r2SCAN ΔSCF on r2SCAN+rVV10 geometries run on dehydrated a-SiO₂ (strained, exposed Si sites, 1.4 free OH nm⁻²), O atom (bonded to Mo) of intact adsorbed MoOCl4, coverage = 0.69/nm2 (remark: not checked against measurements; one small patch, and a learned potential made the glass; the surface is metastable, as it has a lower form; at best metastable, as a reacted form is lower; less sure, as electrons probably drifted into a level that the hole pulls down) finished: core-level O 1s binding-energy shift (relative to O bonded to Mo in gaseous MoOCl4) = -0.57 eV, final-state (screening) part of the O 1s shift (relative to O bonded to Mo in gaseous MoOCl4) = -0.96 eV
r2SCAN ΔSCF on r2SCAN+rVV10 geometries run on bare Si₀.₅Ge₀.₅(100) slab with surface dimers buckled in a p(2 × 2) pattern, C atom (bonded to 3 H and O) of intact adsorbed MeOH, coverage = 0.82/nm2 (remark: not checked against measurements; one random arrangement of the alloy) finished: initial-state part of the C 1s shift (relative to C bonded to 3 H and O in gaseous MeOH) = 2.03 eV